Simulation summary

Experimentally, undoped LiNbO3 (trigonal, R3c) has a band gap of 4.0 eV. A Cu-on-Li substitution in rhombohedral LiNbO₃ (R3c, #161) (Cu doping level: 25%) was studied in HSE06, where its computed widest gap near the Fermi level equals 2.721 eV and its computed gap between filled and empty levels equals 2.721 eV.